[r2SCAN+rVV10] BaSc2Se4O12 in P-1: theoretical energy band gap = 4.5 eV
[HSE] SnIn2ZnN4 in I-42m: theoretical energy band gap = 0.8 eV